| Crystal | Symmetry | Case | Functional | Remark | ΔE_sub [eV] |
|---|---|---|---|---|---|
| Si3Ge3N8 | Cc, #9 | Se replacing N (site 4 of 8), 1 out of 16 | PBEsol+D3 | doubtful: it includes the strain energy of another functional's geometry | 6.0 |
| NaSn5 | P-421m | W substituting for Na, 1 in 4 | DFT (r2SCAN) | - | 4.8 |
| TiZrCN | R3m, #160 | B replacing C (next to 3 Ti and 3 Zr), 1 out of 8 | DFT-PBEsol | - | 1.0 |
| PdCoOS | R3m | F substituting for O, 1 in 7 | LAK | doubtful: it includes the strain energy of another functional's geometry | -0.9 |
| FeCo3 | P-6m2, #187 | Ga replacing Fe, 1 out of 9 | DFT-PBEsol | - | -0.8 |
| GeSi2 | P-3m1, #164 | Co replacing Si (next to 1 Ge and 3 Si), -1.2% biaxial strain in the (0001) plane (cubic {111}), 1 in 36 substituted | DFT-PBEsol | doubtful | 1.0 |
| 2H-MoTe2 | - | S replacing Te, 1 out of 16 | optB88-vdW | doubtful: it includes the strain energy of another functional's geometry | -1.1 |
| KCl | Pm-3m, #221 | Ba replacing K, 1 out of 16 | DFT-PBEsol | doubtful: it includes the strain energy of another functional's geometry | 1.2 |
| TaRuSb | F-43m, #216 | Mo replacing Ta, 1 out of 8 | SevenNet-l3i5 (machine-learned potential) | - | 1.4 |
| La4Y2O9 | P3m1 | Hf substituting for La (site 3 of 4), 1 in 12 | MACE-MPA-0 (machine-learned potential) | - | 0.0 |
| Mo6AlSi | Pm-3, #200 | Ge replacing Si, 1 out of 4 | DFT-PBEsol | doubtful: it includes the strain energy of another functional's geometry | 0.6 |
| W3MoO12 | Pmm2, #25 | Ta replacing W (site 2 of 2), 1 out of 6 | r²SCAN+rVV10 | doubtful: it includes the strain energy of another functional's geometry | -0.7 |
| Ga3AsSb2 | I-4m2, #119 | Sn replacing As, 1 out of 5 | DFT-PBEsol | - | 0.8 |
| tetragonal rutile SnO2 | - | Cl replacing O, 1 out of 32 | r²SCAN+D3(BJ)-ATM | doubtful | 3.8 |
| Ge3Si2C | P3m1, #156 | Al replacing Si (next to 4 Ge), 1 out of 8 | PET-OMat-S (machine-learned potential) | - | 0.4 |
| MoAl5 | P-1, #2 | Cd replacing Al (next to 9 Al and 3 Mo), 1 out of 30 | DFT (r2SCAN) | - | 1.0 |